DFT results

* low quartz (SiO<sub>2</sub>), Ir<sub>i</sub>, charge +1, spin 1, about C2 symmetry, nucleus: O with 2 Si at 1.63 Å, 2.67 Å from the atom with the most spin, mean of 2 alike: PBEsol on HSE06 geometries ¹⁷O isotropic hyperfine coupling constant -19.7 MHz, anisotropic ¹⁷O hyperfine coupling constant b (A∥ = a + 2b) -5.25 MHz, e²qQ/h for ¹⁷O -4.98 MHz, net spin within the atom's Voronoi cell 0.079 electrons